DFT results

| formula | symmetry | case | functional | mean nearest-neighbour distance [Å] | shortest Ti–X distance (X in the first shell) [Å] | d_max from Ti to its first coordination shell [Å] |
|---|---|---|---|---|---|---|
| O6 Pb2 Sn1 Ti1 | I4mm | +2% [100] uniaxial strain, lateral dimensions fixed | GGA-PBEsol | 2.084 | 1.873 | 2.044 |